DFT results

According to HSE06 with spin–orbit coupling, holes in rhombohedral RbBS$_2$ in R$\bar{3}$c has an absolute Seebeck coefficient S(T = 300 K) at doping level N = 1e+18 cm⁻³ of 561 μV K⁻¹, an absolute Seebeck coefficient S(T = 300 K) at doping level N = 1e+19 cm⁻³ of 364 μV K⁻¹, an absolute Seebeck coefficient S(T = 300 K) at doping level N = 1e+20 cm⁻³ of 177 μV K⁻¹ and an absolute Seebeck coefficient S(T = 300 K) at doping level N = 1e+21 cm⁻³ of 39 μV K⁻¹.
According to HSE06 with spin–orbit coupling, electrons in ilmenite CdTiO3 in R-3 has an absolute Seebeck coefficient S(T = 300 K) at doping level N = 1e+18 cm⁻³ of -720 μV K⁻¹, an absolute Seebeck coefficient S(T = 300 K) at doping level N = 1e+19 cm⁻³ of -521 μV K⁻¹, an absolute Seebeck coefficient S(T = 300 K) at doping level N = 1e+20 cm⁻³ of -323 μV K⁻¹ and an absolute Seebeck coefficient S(T = 300 K) at doping level N = 1e+21 cm⁻³ of -127 μV K⁻¹.
At the r2SCAN with spin–orbit coupling level, electrons in trigonal SrAl$_2$H$_2$ in P$\bar{3}$m1 (remark: The undoped crystal's own electrons and holes change the coefficient by 10 μV/K or more up to 10²⁰ per cm³ at 300 K, up to 10²⁰ at 600 K and up to 10²¹ at 900 K, and the second set's often at heavier doping and lower temperature too. Those values hang on the overlap, and on giving electrons and holes the same relaxation time. r2SCAN can close a real gap. HSE06 gives these bands no gap) shows an absolute Seebeck coefficient S(T = 300 K) at doping level N = 1e+18 cm⁻³ of -18 μV K⁻¹, an absolute Seebeck coefficient S(T = 300 K) at doping level N = 1e+19 cm⁻³ of -18 μV K⁻¹, an absolute Seebeck coefficient S(T = 300 K) at doping level N = 1e+20 cm⁻³ of -20 μV K⁻¹ and an absolute Seebeck coefficient S(T = 300 K) at doping level N = 1e+21 cm⁻³ of -20 μV K⁻¹.
According to HSE06 with spin–orbit coupling, holes in rhombohedral Zr$_2$Ru$_3$Sb$_2$ in R3m has an absolute Seebeck coefficient S(T = 300 K) at doping level N = 1e+18 cm⁻³ of 445 μV K⁻¹, an absolute Seebeck coefficient S(T = 300 K) at doping level N = 1e+19 cm⁻³ of 254 μV K⁻¹, an absolute Seebeck coefficient S(T = 300 K) at doping level N = 1e+20 cm⁻³ of 109 μV K⁻¹ and an absolute Seebeck coefficient S(T = 300 K) at doping level N = 1e+21 cm⁻³ of 32 μV K⁻¹.